Crystal  Space group  Method  Remark  Electronic density of states near the Fermi level (within about 0.2 eV) [states/eV per atom]
La2Pd3CuAl4  P-4m2, tetragonal  rMS-RPBEl  doubtful  0.693